## Na2SrO2 (P-3m1)
r2SCAN, of the electrons alone, at long wavelengths results
refractive index: 1.761
birefringence: 0.023

## cubic Ba2AlNbO6 (barium aluminum niobium oxide) (Fm-3m, no. 225)
r2SCAN, of the electrons alone, at long wavelengths results
refractive index: 2.129
birefringence: 0.000

## triclinic NdTbGaAlO6 (P-1, no. 2)
r2SCAN, of the electrons alone, at long wavelengths results
refractive index: 2.040
birefringence: 0.038

## La7Ti8Sb8AsO48 (P3)
HSE06, of the electrons alone, at long wavelengths results
refractive index: 1.981
birefringence: 0.165

## Hf2GeSiO8 (I-4)
r2SCAN, of the electrons alone, at long wavelengths results
refractive index: 2.043
birefringence: 0.036

## triclinic BiTcO5 (bismuth technetium oxide) (P-1, no. 2)
r2SCAN, of the electrons alone, at long wavelengths results
refractive index: 1.983
birefringence: 0.169

## Sr7ZnMn16F48 (P31m)
HSE06, of the electrons alone, at long wavelengths results
refractive index: 1.442
birefringence: 0.039

## monoclinic Y2MgZrO6 (yttrium magnesium zirconium oxide) (P2_1/c, no. 14)
r2SCANh, of the electrons alone, at long wavelengths results
refractive index: 1.983
birefringence: 0.054

## monoclinic In2Te2Se (Cc, no. 9)
r2SCAN, of the electrons alone, at long wavelengths results
refractive index: 2.843
birefringence: 0.085